Computed values

| formula | space group | case | functional | remark | result |
|---|---|---|---|---|---|
| NbInF3 | Pm-3m | - | HSE06 | - | volume 16 Å³ per atom |
| scandium nickel silicide (ScNi2Si3) | #139 | - | N12 | - | volume 14 Å³ per atom |
| SeO2Cl2 | Fdd2 | at 8 GPa | r2SCAN+D3(BJ) | - | mean electron mass 0.59 electron masses |
| EuZnBi intermetallic | #194 | - | HSE06 | - | density of states within about 0.2 eV of the Fermi level 0.336 states/eV per atom; spin polarisation near the Fermi level 2.92 %; largest spin moment on one atom 6.763 μB |
| zirconium titanium oxide (ZrTi3O8) | #6 | uniaxial strain ∥ [010]: +1.2% | r²SCAN | doubtful | mean electron mass 3.96 electron masses |
| C12H16CdN2O8 | #12 | - | HSE06+D3(BJ) | - | mean electron mass 2.27 electron masses |
| mercury lead selenide (HgPbSe) | #156 | - | GGA-PBEsol | - | shear modulus (Hill average) 11.91 GPa; Young's modulus (Hill average) 30.69 GPa; elastic constant C11 44.80 GPa; elastic constant C12 9.62 GPa; elastic constant C13 19.99 GPa; elastic constant C33 29.60 GPa |
| Al4CCl6O | #160 | under an applied pressure of 2 GPa | HSE06+BSE | - | binding energy of the lowest direct exciton 1.305 eV; energy of the lowest bright exciton 2.132 eV |
| AuNi2Sn3 intermetallic | #194 | - | SevenNet-0 (machine-learned potential) | - | shear modulus (Hill average) 22.92 GPa; Young's modulus (Hill average) 63.65 GPa; elastic constant C11 111.7 GPa; elastic constant C12 82.45 GPa; elastic constant C13 81.10 GPa; elastic constant C33 153.8 GPa |
| potassium sodium barium bromide (KNaBa2Br6) | #146 | - | BLYP | doubtful | hole mass (harmonic mean over directions) 1.797 m_e |
| FeLaO6SnSr | #7 | - | r²SCAN | not the ground state | net moment 0.5 μB per atom |
| Gd2BiO2 | I4/mmm | +1% biaxial strain in the (001) plane | CHGNet 0.3.0 (machine-learned potential) | - | volume 21 Å³ per atom |
| CaGa2Se2Te2 | #66 | +3.6% biaxial (001) strain at constant perpendicular cell length | r²SCAN | - | theoretical band gap 1.3 eV |
| CaO8S2Sr | #148 | - | r²SCAN | - | energy of formation -2.4 eV per atom |
| F4GeNi | #15 | - | GGA-PBEsol | doubtful | hole mass (harmonic mean over directions) 4.602 m_e |
| CuLi2IrH6 | P-3m1 | - | SevenNet-0 (machine-learned potential) | without LO-TO splitting | top optical phonon 2045 cm⁻¹ |